Calculated properties

CuHgO(SO$_4$) [C2/c, #15]
functional: DFT (r2SCAN)
net magnetic moment μ: 0.00 μB per atom